Computed values

| Compound | Space group | Case | Method | Remark | Isotropic hyperfine parameter a for zirconium-91 [MHz] |
|---|---|---|---|---|---|
| monoclinic ZrO2 | P21/c | interstitial O, charge -1, spin 1/2, about C1 symmetry, nucleus: Zr with 8 O at 2.07 to 2.36 Å, 2.21 Å from the atom with the most spin | HSE06 hybrid DFT | this charge is never the stable one; the isotropic part is numerically unsure by about 3 MHz; the isotropic part lacks core polarization | 12.5 |